Calculated properties

WNa₂CsBr₈ [P-1, triclinic]; r2SCAN+U+rVV10; saturation magnetisation μ_0M_s 0.028 T